Ti$_{2}$CN [I4$_{1}$/amd, No. 141], Be$_{Ti}$, alloy with ordered site occupancies
functional: r2SCAN
Bader charge of Be: 1.72 e
magnetic moment of Be: 0 μB
relaxation volume: -2.3 Å³
shortest Be-N distance: 1.76 Å
shortest Be-C distance: 1.86 Å

beta-Ga2O3 [C2/m], Be on Ga's site next to Ca on Ga's site, charge 0, on the Ga site with 4 O at 1.84 to 1.87 Å and the Ga site with 6 O at 1.94 to 2.08 Å, atom: Be with 4 O at 1.57 to 1.72 Å, part of the defect
functional: r2SCAN
Bader charge of Be (ground state): 1.73 e

RhSi [Pnma, No. 62], Be$_{i}$ migration, lattice parameters b < a < c
functional: r2SCAN
Bader charge of Be (in the lowest state): 1.60 e
magnetic moment of Be (in the lowest state): 0 μB
relaxation volume (in the lowest state): 7.1 Å³
shortest Be-Si distance (in the lowest state): 2.14 Å
shortest Be-Rh distance (in the lowest state): 2.29 Å

wurtzite BeO, nearest-neighbor V$_{O}$–V$_{O}$ pair, charge -2, atom: Be with 2 O at 1.76 Å and 4 Be at 2.10 to 2.26 Å, 1.2 Å from the defect
functional: r2SCAN
remark: leaves out electrons in basins with no nucleus
Bader charge of Be (ground state): 1.39 e
change in the Bader charge of Be (from the perfect crystal): -0.33 e

4H-SiC, nearest-neighbor B$_{Si}$–Be$_{Si}$ pair, 4H polytype, charge -1, on the Si site with 4 C at 1.89 to 1.90 Å, atom: Be with 3 C at 1.80 Å, part of the defect
functional: r2SCAN
Bader charge of Be (ground state): 1.63 e

ZrN [Fm$\bar{3}$m, No. 225], beryllium diffusion via vacancies, replacing nitrogen, with a nitrogen-site vacancy as its partner
functional: r2SCAN
Bader charge of Be (in the lowest state): -1.13 e
magnetic moment of Be (in the lowest state): 0 μB
relaxation volume (in the lowest state): 7.2 Å³
shortest Be-Zr distance (in the lowest state): 2.31 Å

AlN, nearest-neighbor Be$_{Al}$–S$_{N}$ pair, charge 0, atom: Be with 3 N at 1.76 to 1.77 Å and 1 S at 2.12 Å, part of the defect
functional: r2SCAN
Bader charge of Be (ground state): 1.69 e